First-principles data

- Au grain-boundary diffusion in fcc Cu along the Σ5 (210)[001] symmetric tilt boundary: RPBE (remark: the same calculation in r2SCAN missed its lab check) segregation energy relative to the most stable site in bulk Cu (negative = favourable) -0.47 eV